## F-substituted Cl:Si(100)-(2×1) (3.4 F/nm² replacing Cl, originally one Cl per dimer atom), recoil ejection of SiF from the surface, kick along the outward normal to the group SiF as a whole, which has 3 Si-Si bonds to the surface and whose Si lies 1.93 Å below the highest atom, 1.18 nm² cell at 0 K, one trajectory after a recoil of 8.091 eV
r²SCAN molecular dynamics results
outward normal displacement Δz of SiF at 9.19 fs: 0.52 angstrom
outward normal displacement Δz of SiF at 19.33 fs: 1.02 angstrom
outward normal displacement Δz of SiF at 31.72 fs: 1.51 angstrom
outward normal displacement Δz of SiF at 47.55 fs: 2.01 angstrom
outward normal displacement Δz of SiF at 66.97 fs: 2.55 angstrom
outward normal displacement Δz of SiF at 85.9 fs: 3.00 angstrom